compound; symmetry; system; method; remark; result
LaOsSi3; I4mm; r2SCAN structure; LAK; -; "a-axis ρ₀λ figure of merit in the constant-mean-free-path approximation 22.3 ×10⁻¹⁶ Ω m²; ρλ along the c axis at constant λ 12.3 ×10⁻¹⁶ Ω m²; ratio λ/⟨σ⟩ of mean free path to direction-averaged conductivity (constant λ) 17.6 ×10⁻¹⁶ Ω m²"
PtLuSi; No. 62; r²SCAN geometry, b < a < c setting; GGA-PBEsol; -; "a-axis ρ₀λ figure of merit in the constant-mean-free-path approximation 22.0 ×10⁻¹⁶ Ω m²; ρλ along the b axis at constant λ 10.6 ×10⁻¹⁶ Ω m²; ρλ along the c axis at constant λ 23.6 ×10⁻¹⁶ Ω m²; ratio λ/⟨σ⟩ of mean free path to direction-averaged conductivity (constant λ) 16.5 ×10⁻¹⁶ Ω m²"
Pt2Si3; No. 194; at the r2SCAN equilibrium geometry; r2SCAN + spin-orbit coupling; -; "a-axis ρ₀λ figure of merit in the constant-mean-free-path approximation 11.6 ×10⁻¹⁶ Ω m²; ρλ along the c axis at constant λ 23.0 ×10⁻¹⁶ Ω m²; ratio λ/⟨σ⟩ of mean free path to direction-averaged conductivity (constant λ) 13.9 ×10⁻¹⁶ Ω m²"
CdHf; No. 129; at the r2SCAN equilibrium geometry; GGA-PBEsol; -; "a-axis ρ₀λ figure of merit in the constant-mean-free-path approximation 12.9 ×10⁻¹⁶ Ω m²; ρλ along the c axis at constant λ 18.0 ×10⁻¹⁶ Ω m²; ratio λ/⟨σ⟩ of mean free path to direction-averaged conductivity (constant λ) 14.3 ×10⁻¹⁶ Ω m²"
Nb5Ga4; P63/mcm; r2SCAN structure; LAK; -; "a-axis ρ₀λ figure of merit in the constant-mean-free-path approximation 29.1 ×10⁻¹⁶ Ω m²; ρλ along the c axis at constant λ 23.2 ×10⁻¹⁶ Ω m²; ratio λ/⟨σ⟩ of mean free path to direction-averaged conductivity (constant λ) 26.8 ×10⁻¹⁶ Ω m²"
dhcp La; -; at the r2SCAN equilibrium geometry; LAK; "the structure isn't fully relaxed; the lattice has imaginary phonons at 295 K in one or more functionals"; "a-axis ρ₀λ figure of merit in the constant-mean-free-path approximation 13.8 ×10⁻¹⁶ Ω m²; ρλ along the c axis at constant λ 11.4 ×10⁻¹⁶ Ω m²; ratio λ/⟨σ⟩ of mean free path to direction-averaged conductivity (constant λ) 12.9 ×10⁻¹⁶ Ω m²"
Ga9Pd2Lu3; No. 71; crystal structure from r²SCAN, cell edges a, b, c in order of increasing length; r2SCAN + spin-orbit coupling; -; "a-axis ρ₀λ figure of merit in the constant-mean-free-path approximation 30.8 ×10⁻¹⁶ Ω m²; ρλ along the b axis at constant λ 36.3 ×10⁻¹⁶ Ω m²; ρλ along the c axis at constant λ 43.4 ×10⁻¹⁶ Ω m²; ratio λ/⟨σ⟩ of mean free path to direction-averaged conductivity (constant λ) 36.1 ×10⁻¹⁶ Ω m²"
SnGaCa; No. 194; at the r2SCAN equilibrium geometry; r2SCAN meta-GGA; -; "a-axis ρ₀λ figure of merit in the constant-mean-free-path approximation 110 ×10⁻¹⁶ Ω m²; ρλ along the c axis at constant λ 83.3 ×10⁻¹⁶ Ω m²; ratio λ/⟨σ⟩ of mean free path to direction-averaged conductivity (constant λ) 99.3 ×10⁻¹⁶ Ω m²"